First-principles data

Formula  Case  Method  Remark  Specific resistance of one spin channel alone (spin up) [fΩ m²]  Specific resistance of one spin channel alone (spin down) [fΩ m²]
Co substituting for Si at the (101) twin boundary in MnP-type NiSi  1.98 solute atoms per nm²  r2SCAN + Landauer transport  this method missed its lab check on pure metals' clean boundaries; a lower structure may exist; what a magnetic solute adds depends strongly on the functional; may not be converged  5.24  6.29
Mn at the Σ11(113)[1-10] STGB in bcc Mo  occupying Mo lattice sites, 3.04 solutes per nm²  r2SCAN + Landauer transport  this method missed its lab check on pure metals' clean boundaries; the functionals differ widely on the added resistance; what a magnetic solute adds depends strongly on the functional; the functionals differ on the solute's moment; may not be converged  2.07  1.83
Co at the (21-31) twin boundary in hcp Ru  substituting for Ru, 3.21 solute atoms per nm²  r2SCAN + Landauer transport  this method missed its lab check on pure metals' clean boundaries; what a magnetic solute adds depends strongly on the functional; the functionals differ on the solute's moment; may not be converged  1.59  1.57